Calculated properties

[r2SCAN+DMFT at 600 K with a fixed double counting, paramagnetic] orthorhombic Mo6FeCo2B6 (Immm, orthorhombic), double counting: fixed, bands: r2scan, kelvin: 600: band gap of the paramagnetic state from DMFT = 0.0 eV, DMFT mass renormalization = 1.26, DMFT Sommerfeld coefficient per mole of formula units = 25.5 mJ/(mol K²), largest long-lived local moment of the paramagnet along a single axis from dynamical mean-field theory = 0.37 μB, largest equal-time local moment ⟨m_z²⟩^(1/2) from dynamical mean-field theory (DMFT) = 1.77 μB
[r2SCAN+rVV10] triclinic Ba2Sr2BeO5 (P-1, triclinic): density = 5.54 g/cm3, energy relative to competing phases = 49 meV/atom, energy of cohesion = 5.58 eV/atom
[HSE06] rhombohedral SrNi6Al6TiO18 (R-3, rhombohedral): average volume per atom = 9 A^3/atom
[scattering in proportion to the density of states in r2SCAN with spin-orbit coupling] rhombohedral Zn2AuInO4 (R3m, rhombohedral), temperature: 300: Seebeck coefficient α (no doping, 300 K, 1/τ ∝ DOS) = -163 uV/K